- SrCaV2O7 (C2, no. 5): HSE06 volume 15.6 Å³/atom
- AlTaO4 (Cmcm, no. 63): r2SCAN elastic Debye temperature 421.3 K